First-principles data

Cu$_{10}$InSn [C2/m, no. 12], (010) in-plane biaxial strain of -0.8% / HSE12s / calculated E$_{gap}$: 0.00 eV
CsK2RbAu2P2 [Pm], +1% biaxial strain in the (001) plane / PBEsol / average volume per atom: 30.0 Å³ per atom
GaSiZr$_{4}$ [I422, no. 97] / PBEsol / average volume per atom: 19.3 Å³ per atom
As$_{2}$Be$_{2}$GeP$_{2}$Sn [C2, no. 5] / PBEsol / longitudinal acoustic velocity (polycrystalline average): 5.707 km s⁻¹ / S-wave velocity of the polycrystalline material: 3.398 km s⁻¹ / Debye temperature (elastic): 416.0 K
Al$_{3}$In$_{3}$NP$_{5}$ [P3m1, no. 156], +1% [1$\bar{1}$00] uniaxial strain / rMS-RPBEl / total energy per atom referenced to zero strain: 0.584 meV atom⁻¹ / σ (uniaxial, tension positive): 1.023 GPa
B$_{4}$N$_{3}$P [Cm, no. 8], (001) plane strained biaxially by -1.5%, remaining dimensions unchanged / evGW0@r²SCAN / calculated E$_{gap}$: 1.78 eV
MgS$_{4}$SeZn$_{4}$ [R3m, no. 160] / PBEsol / harmonic average of the effective mass of holes over crystal directions: 0.403 m_e
AgBeNaSe$_{4}$Si [I$\bar{4}$, no. 82] / PBEsol / softest optical mode frequency at q = 0 (negative if unstable): 36.79 1/cm / ⟨ε$_{∞}$⟩: 6.948 / n$_{avg}$ (long-wavelength limit, mean over directions): 2.636 / birefringence (n$_{e}$ − n$_{o}$): -0.149
NiS$_{2}$ [Pnnm, no. 58] / OFR2 / calculated E$_{gap}$: 0.00 eV; vs experimental value: NiS2 (vaesite, Pa-3): band gap = 0.27 eV (300 K, approximate value)
HfN$_{2}$Ni [I4$_{1}$/amd, no. 141] / PBEsol (remark: not the ground state; doubtful) / E$_{form}$: -0.80 eV per atom
GeO$_{4}$Pt [I4$_{1}$md, no. 109] / WC / calculated min. direct gap: 0.942 eV
CTa$_{2}$Zr [Cmmm, no. 65] / PET-OMat-S (machine-learned potential) (remark: without LO-TO splitting) / highest phonon wavenumber at q = 0 (without LO–TO splitting): 700 1/cm
CGaW$_{2}$ [R3m, no. 160] / r²SCAN / average volume per atom: 13.1 Å³ per atom
AgCaCuIn [F$\bar{4}$3m, no. 216] / r²SCAN+SOC / E$_{form}$: -0.21 eV per atom
MnHfO3 [R-3] / MACE-MPA-0 (machine-learned potential) / G$_{Hill}$: 48.06 GPa / E$_{VRH}$: 130.8 GPa / Voigt-Reuss-Hill Poisson ratio ν$_{VRH}$: 0.360 / longitudinal acoustic velocity (polycrystalline average): 5.489 km s⁻¹ / S-wave velocity of the polycrystalline material: 2.566 km s⁻¹ / Debye temperature (elastic): 367.6 K
Co$_{3}$Ni$_{2}$RuSc$_{6}$ [I4mm, no. 107] / SevenNet-l3i5 (machine-learned potential) / S-wave velocity of the polycrystalline material: 2.430 km s⁻¹ / Debye temperature (elastic): 325.5 K